Simulation summary

Formula, Space group, Theory, Remark, ΔE_mix vs. C2/m Ta2W5 and C2/m Ta2Re5 [meV atom⁻¹]
Ta2Re3W2, Cm, HISS+SOC, doubtful: it includes the strain energy of another functional's geometry, -89.93